ensemble Monte Carlo (on r2SCAN's valleys corrected by HSE06) predicts that Cu₂BeGeS₄ (space group #82) (bands: hse06, direction: fastest, kelvin: 300, field: 100, length: 50) has an electron peak velocity v_peak of 0.80 10⁷ cm/s, an electric field to reach 90% of the maximum electron drift velocity of 95 kV/cm, an electron velocity roll-off from the peak field Ep to 2E_p of 9 %, a drift velocity of electrons in an electric field of 100 kV/cm of 0.73 10⁷ cm/s, an ensemble-averaged electron energy at a field strength of 100 kV/cm of 0.079 eV and an electron ⟨v⟩ over the first 50 nm travelled at F = 100 kV/cm of 0.724 10⁷ cm/s.
r2SCAN, from the optical spectrum gives LaMg₃Ir (space group #11) a plasma frequency ωp of the free electrons of 3.11 eV.
r2SCAN meta-GGA predicts that ScPtCu₂ (space group #139) has a bulk elastic modulus of 152 GPa.
r2SCAN meta-GGA gives Nb₄AlC₂ (space group #194) a cell volume per atom of 14.4 Å3/atom.